DFT results

Calculations on a titanium-on-hafnium substitution in CaHfCu<sub>4</sub>Al<sub>2</sub> (P-6m2) (1 in 4) with AM05 (remark: doubtful: it includes the strain energy of another functional's geometry) yield a substitutional energy of 0.3 eV.

Calculations on a selenium-on-phosphorus substitution in In<sub>4</sub>PAs<sub>3</sub> (Pm) (1 in 4) with PET-MAD-S 1.6+D3(BJ) (machine-learned potential) yield a substitutional energy of -0.7 eV.

With PBEsol, we obtain for a cobalt-on-palladium substitution (next to 4 Pd, 3 Zn and 4 Zr) in Zr<sub>2</sub>Pd<sub>4</sub>ZnAl (P-3m1) (1 in 16) a substitutional energy of 0.9 eV.

With r2SCAN+rVV10, we obtain for a lutetium-on-indium substitution in InNbO<sub>4</sub> (C2/m) (1 in 6) (remark: doubtful: it includes the strain energy of another functional's geometry) a substitutional energy of -5.2 eV.

Calculations on Cd substituting for Cu in MgCu2SiS4 (Pmn21) (1 in 8) with HSE06 (remark: doubtful: it includes the strain energy of another functional's geometry) yield a substitutional energy of 2.1 eV.

With rev-vdW-DF2, we obtain for a hafnium-on-titanium substitution in TiNi<sub>2</sub>Te<sub>3</sub> (P2<sub>1</sub>/m) (1 in 4) (remark: doubtful: it includes the strain energy of another functional's geometry) a substitutional energy of -0.3 eV.

With rSCAN, we obtain for a lanthanum-on-strontium substitution in cubic SrTiO<sub>3</sub> (1 in 8) (remark: doubtful: it includes the strain energy of another functional's geometry) a substitutional energy of -1.1 eV.

With OFR2, we obtain for Rh substituting for Bi in rhombohedral Bi (R-3m) (1 in 32) (remark: doubtful: it includes the strain energy of another functional's geometry) a substitutional energy of 0.8 eV.

Calculations on a zirconium-on-titanium substitution in TiAl<sub>3</sub> (C2/m) (1 in 9) with PBEsol (remark: doubtful: it relaxed to a cell whose proportions differ from the given one's by over 8%) yield a substitutional energy of 0.2 eV.

Calculations on a phosphorus-on-oxygen substitution (2-fold site) in hexagonal KLiSO<sub>4</sub> (1 in 24) with PBEsol yield a substitutional energy of 5.9 eV.

With HSE06, we obtain for P incorporated on the O sublattice (site 4 of 4) in triclinic F1 O4 Rb1 S1 (P1̄) (substituted fraction x = 1/16) a substitutional energy of -0.5 eV.

With r2SCAN+rVV10, we obtain for Li substituting for Sn (site 1 of 7) in CdSn7O8 (P4mm) (1 in 14) a substitutional energy of -1.0 eV.

With PBEsol, we obtain for a gallium-on-antimony substitution in La<sub>3</sub>Sb (Pm-3m) (1 in 8) a substitutional energy of 1.6 eV.

With SevenNet-l3i5 (machine-learned potential), we obtain for Cl substituting for S (site 1 of 3) in Pb5SnS3Se3 (Pmm2) (1 in 12) a substitutional energy of -0.6 eV.

With r2SCAN, we obtain for a thallium-on-aluminum substitution in Ti<sub>3</sub>AlC (R-3m) (1 in 7) a substitutional energy of 0.6 eV.

With SG4, we obtain for a copper-on-ruthenium substitution in MoRu<sub>4</sub>Al<sub>3</sub> (I4/mmm) (1 in 16) (remark: doubtful) a substitutional energy of 0.7 eV.

With r2SCAN, we obtain for a fluorine-on-oxygen substitution (site 3 of 3) in NaPb<sub>2</sub>O<sub>6</sub>I (P2<sub>1</sub>/c) (1 in 24) a substitutional energy of -0.7 eV.

With rVV10, we obtain for a copper-on-rhodium substitution (next to 1 P) in Rh<sub>2</sub>Ni<sub>2</sub>AsP (P4mm) (1 in 8) a substitutional energy of 1.5 eV.

With r2SCAN+SOC, we obtain for a phosphorus-on-silicon substitution (site 3 of 4) in Ge<sub>5</sub>Si<sub>2</sub> (Cm) (1 in 12) (remark: doubtful: it includes the strain energy of another functional's geometry) a substitutional energy of 0.6 eV.

Calculations on a platinum-on-gold substitution (5-fold site) in La<sub>2</sub>PdAu<sub>3</sub>Ge<sub>4</sub> (P4mm) (1 in 12) with r2SCAN yield a substitutional energy of -1.2 eV.

With PBEsol, we obtain for Y substituting for Ti in TiAu2 (I4/mmm) (1 in 9) a substitutional energy of -0.6 eV.

Calculations on an indium-on-silicon substitution in B2 RuSi (1 in 16) with LDA yield a substitutional energy of 2.1 eV.

With HSE06, we obtain for a selenium-on-fluorine substitution (site 2 of 3) in Ba<sub>2</sub>F<sub>5</sub> (Ibam) (1 in 20) (remark: doubtful: it includes the strain energy of another functional's geometry) a substitutional energy of -7.0 eV.

Calculations on a ruthenium-on-silicon substitution in α-FeSi<sub>2</sub> (1 in 16) with PBEsol yield a substitutional energy of 1.2 eV.